Simulation summary

Formula & Space group & Functional & Result \\
\hline
CaZn$_3$O$_4$ & Cm & r2SCAN meta-GGA & electron Frohlich coupling 1.03; electron polaron binding 69 meV; electron polaron mass 0.31 m_e; hole Frohlich coupling 3.53; hole polaron binding 245 meV; mean longitudinal polar phonon 66 meV \\
Na$_3$Li$_3$In$_2$F$_{12}$ garnet & - & r2SCAN meta-GGA & electron Frohlich coupling 4.65; electron polaron binding 242 meV; electron polaron mass 2.2 m_e; hole Frohlich coupling 16.0; mean longitudinal polar phonon 49 meV \\
Al11O15N & P1 & r2SCAN meta-GGA & electron Frohlich coupling 1.56; electron polaron binding 162 meV; electron polaron mass 0.53 m_e; mean longitudinal polar phonon 102 meV \\
YSiS$_3$ & P2$_1$/c & r2SCAN meta-GGA & electron Frohlich coupling 3.24; electron polaron binding 105 meV; electron polaron mass 4.9 m_e; hole Frohlich coupling 2.20; hole polaron binding 71 meV; hole polaron mass 1.9 m_e \\
cubic LaAlO$_3$ & Pm-3m & r2SCAN meta-GGA & electron Frohlich coupling 2.12; electron polaron binding 148 meV; electron polaron mass 0.86 m_e; hole Frohlich coupling 3.44; hole polaron binding 244 meV; hole polaron mass 3.4 m_e \\
paradamite (Zn$_2$(AsO$_4$)(OH)) & - & r2SCAN meta-GGA & electron Frohlich coupling 1.96; electron polaron binding 108 meV; electron polaron mass 0.52 m_e; hole Frohlich coupling 6.08; mean longitudinal polar phonon 54 meV \\
NaHoSe$_2$ & R-3m & r2SCAN+rVV10 and r2SCAN & electron Frohlich coupling 1.73; electron polaron binding 47 meV; electron polaron mass 0.70 m_e; hole Frohlich coupling 1.92; hole polaron binding 53 meV; hole polaron mass 1.1 m_e \\
alpha-SeO$_2$ & - & r2SCAN+rVV10 and r2SCAN & electron Frohlich coupling 1.83; electron polaron binding 123 meV; electron polaron mass 1.0 m_e; hole Frohlich coupling 2.75; hole polaron binding 188 meV; hole polaron mass 2.9 m_e \\
SrMg$_3$(CO$_3$)$_4$ & R32 & r2SCAN meta-GGA & electron Frohlich coupling 7.10; mean longitudinal polar phonon 44 meV \\
BaCa$_2$Ge$_3$O$_9$ & P-1 & r2SCAN meta-GGA & electron Frohlich coupling 2.72; electron polaron binding 133 meV; electron polaron mass 0.77 m_e; hole Frohlich coupling 12.4; mean longitudinal polar phonon 47 meV \\
BiSbS$_3$ & C2/m & r2SCAN+rVV10 and r2SCAN & electron Frohlich coupling 1.50; electron polaron binding 36 meV; electron polaron mass 1.4 m_e; hole Frohlich coupling 1.24; hole polaron binding 29 meV; hole polaron mass 0.75 m_e \\
Ag2ZnGeS4 & Pmn21 & r2SCAN meta-GGA & electron Frohlich coupling 0.414; electron polaron binding 14 meV; electron polaron mass 0.21 m_e; hole Frohlich coupling 0.933; hole polaron binding 33 meV; mean longitudinal polar phonon 34 meV \\